Crystal; Space group; Functional; Remark; Mixing enthalpy with respect to P63mc CdSe and P63mc CdS [meV atom⁻¹]
monoclinic ordered CdSe0.25S0.75; Cm; DFT (PBE); doubtful: it includes the strain energy of another functional's geometry; 5.362
monoclinic ordered CdSe0.75S0.25; Cm; Stillinger-Weber (force field); -; 4.341